Computed values

At the HSE06 level, Ba1 Mn1 O1 Sb2 Ti1 (space group Pmmm) (remark: doubtful) shows a calculated band gap of 0.0 eV.
At the HSE06 level, ordered Ca2MgSb1.5As0.5 (space group Cm) shows a calculated band gap of 1.5 eV.
According to DD-RSH-CAM, RbGaSbH (space group P3m1) has a calculated band gap of 1.4 eV.
According to TASK, In1 O1 (space group I4/mmm) (under biaxial strain of +1% in the (001) plane) has a calculated band gap of 1.7 eV.
At the HSEsol level, Al1 Mo2 Ti3 (space group P4/mmm) shows a calculated band gap of 0.0 eV.
According to SCAN+rVV10, C2 Co1 Y1 (space group Amm2) has a calculated band gap of 0.0 eV.
At the HSE06 level, SrCaAuP (space group F-43m) shows a calculated band gap of 0.8 eV.
At the r2SCAN+rVV10+SOC level, Pb3CdTeS3 (space group Pmmm) shows a calculated band gap of 0.0 eV.